First-principles data

Compound; Symmetry; System; Method; Result
La4Bi3Te; P2/c; biaxial ε∥ = +1%, (100) plane; HISS; calculated VBM–CBM gap 0.0 eV
ordered CdSn0.5Si0.5As2; Ama2; -; PBEsol; energy difference ΔE with respect to the I-4 ordered configuration 32.76 meV atom⁻¹